Compound  Space group  Case  Theory  Remark  Result  observed
monoclinic Mn₃Ga₂Al₂  C2/m, #12  (100) surface plane, 12.1-Å-thick slab  HISS  -  net magnetization 1.57 μ_B/atom  -
trigonal Pd₂SnSe₃  P3̄m1, #164  -  PET-OMat-S (machine-learned potential)  -  lowest zone-center optical phonon frequency (negative if imaginary) 66.93 cm-1  -
L12 TaCo₃  Pm3̄m, #221  Nb substituting for Co, 1 of 24 replaced  PBEsol  -  DOS within ~0.4 eV of EF 1.052 states/eV per atom  -
orthorhombic ZnAlNO  Pca2₁, #29  (100) surface plane, 11.0-Å-thick slab  PBEsol  -  electron affinity (EA) 3.89 eV  -
B1 plutonium monosulfide  -  -  PBEsol  -  DOS within ~0.4 eV of EF 2.780 states/eV per atom; spin polarization near EF 87.99 %; largest on-site spin moment 4.819 μB  -
cubic Ti₆PdAu  Pm3̄, #200  -  WC  -  DOS within ~0.4 eV of EF 1.250 states/eV per atom  -
Rb4K2Fe2O5  Cm  Al substituting for Fe (site 1 of 2), 1 in 4  r²SCAN+rVV10  -  net spin magnetic moment per cell 3 μB; largest on-site spin moment 3.274 μB  -
monoclinic Ti₃TaC  C2/m, #12  neutral vacant C site, 30-atom cell, chemical potentials of the pure elements  r2SCAN  -  defect formation energy 2.43 eV  -
Zn2Si2P3Sb  C2  -  PET-OMat-S (machine-learned potential)  -  bulk modulus K 72 GPa  -
trigonal Al₃PAsSb  P3m1, #156  neutral vacant P site (site 2 of 2), 48-site supercell  r2SCAN  -  mean outward relaxation of the nearest neighbours around the defect -0.173 Å; greatest distance moved by any host atom 0.629 Å  -
tetragonal MgPt₈  I4/mmm, #139  (110) surface plane, 17.6-Å-thick slab  HISS  -  calculated energy gap 0.00 eV  -
trigonal TiWCN  P3, #143  Nb substituting for Ti (site 3 of 3), 1 of 9 replaced  PBEsol  -  energy of substitution 0.18 eV  -
orthorhombic V₃FeN  Cmcm, #63  -  HISS  -  atomic volume 10.6 Å3/atom  -
monoclinic Hf₂Bi₃Sb₃  Cm, #8  -  LDA  -  DOS within ~0.4 eV of EF 0.498 states/eV per atom; ΔH_mix relative to HfBi₃ (Cmcm) and HfSb₃ (Cmcm) 9.196 meV per atom  -
Au5Sn  R32  Ca substituting for Au (next to 10 Au and 2 Sn), 1 in 20  r2SCAN  doubtful: it includes the strain energy of another functional's geometry  energy of substitution -1.94 eV  -
monoclinic In₅GaSb₆  C2, #5  (100) surface plane, 6.8-Å-thick slab  r2SCAN  -  surface formation energy 0.48 J m-2  -
monoclinic K₂Sn₂S₅  C2/c, #15  -  PBEsol  -  calculated largest energy gap near the Fermi level 1.451 eV; calculated electronic gap between occupied and empty levels 1.451 eV  band gap = 2.36 eV (monoclinic)
monoclinic Cd₄HgS₄Te  Cm, #8  -  HSE06  -  E_form -0.64 eV/atom  -
Sr2Cu4GeAs3  P-4m2  neutral Cu vacancy (site 3 of 3), 30-atom cell, from the pure elements  MS-B86bl  doubtful: it includes the strain energy of another functional's geometry  defect formation energy 0.54 eV  -
KCr3S5  C2/m  Cd substituting for Cr (site 1 of 4), 1 in 12  PBEsol+U  not the ground state; doubtful: the moment doesn't fit the electron count, so bands are partly filled on this k-mesh  net spin magnetic moment per cell 32.52 μB; largest on-site spin moment 3.307 μB  -
Cs3KS2  P-4m2  neutral Cs vacancy (site 1 of 3), 24-atom cell, from the pure elements  PET-OMat-S (machine-learned potential)  -  defect formation energy 1.62 eV  -
orthorhombic lead(II,IV) oxide (Pb₃O₄)  Pbam, #55  Sc substituting for Pb (site 2 of 2), 1 of 12 replaced  r2SCAN  -  length of lattice vector a 6.806 Å; lattice constant b 10.18 Å; c 3.460 Å; mean distance between the dopant and its 6 nearest neighbours 2.252 Å; relative change in mean atomic volume 0.352 %  -
Pd6NiCu  P4/mmm  neutral Ni-on-Cu antisite, 32-atom cell  PBEsol+DMFT  -  long-time d-shell moment in the paramagnet (maximum over sites) 0.840 μB; largest instantaneous d-electron local moment 1.051 μB  -
rhombohedral ordered GeSe₀.₅Te₀.₅  R3m, #160  freestanding sheet, 3 ML  rev-vdW-DF2  -  ⟨dNN⟩ 2.695 Å; thickness t measured between outermost atomic centres 21.41 Å; average interlayer spacing 8.050 Å  -